Simulation summary

Al3Sc (Pm-3m), stoichiometric crystal by PBEsol + transition-state theory with r2SCAN vibrations (remark: the same calculation in r2SCAN missed its lab check on diffusion in compounds; a lower path may exist) => Arrhenius activation energy of the Sc net-transport diffusion coefficient (not the tracer one) at 300 °C 3.97 eV, log₁₀(D / cm² s⁻¹) for net Sc transport at 100 °C (non-tracer) -53.0, log₁₀(D / cm² s⁻¹) for net Sc transport at 300 °C (non-tracer) -34.3, log₁₀(D / cm² s⁻¹) for net Sc transport at 400 °C (non-tracer) -29.1